At the RPBE at r2SCAN's lattice level, Mg on Si's site next to Si on N's site in β-Si3N4 (space group P63/m) (charge -2, C1 but nearly Cs symmetry, local vibrational mode: the 3rd highest of 4 found about its light atoms, mostly of atoms other than the defect's Mg) (remark: further local modes may be missing; may lie within the host's longitudinal optical band) shows a ν_harm of 1168 cm^-1.